r2SCAN meta-GGA gives Sc₄AsPSe₂ (No. 10) a minimum scandium–phosphorus bond distance d_min of 2.62 Å, a minimum scandium–arsenic bond distance d_min of 2.67 Å and a minimum scandium–selenium bond distance d_min of 2.77 Å. r2SCAN meta-GGA gives PdAu₂ (No. 166) a resistivity × MFP, worst axis of 12.5 ×10⁻¹⁶ Ω m². r2SCAN+rVV10 predicts that La3AlSe2 (Immm) has a C11 of 98.8 GPa, a C12 of 15.3 GPa, a C13 of 66.8 GPa, a C22 of 148 GPa, a C23 of 17.7 GPa and a C33 of 108 GPa. r2SCAN+rVV10 predicts that AgTe₃ (No. 139) has an electronic DOS at the Fermi energy of 0.41 per eV per atom.